When WMoO6 (P21/m) (biaxially strained by +2% in the (001) plane, cell otherwise fixed) is calculated with rVV10, the m_h* (harmonic average over directions) is 1.841 m₀ and the average in-plane stress (tensile positive) is 5.364 GPa. We ran DFT-PBEsol on Y3ScO6 (R3) (remark: doubtful) and found that its m_h* (harmonic average over directions) is 1.553 m₀. We ran DFT-PBEsol on NaBiSn2O6 (P4mm) and found that its m_h* (harmonic average over directions) is 1.957 m₀. We ran DFT-PBE on LaTiNO2 (Pmma) (10 GPa) and found that its m_h* (harmonic average over directions) is 0.444 m₀.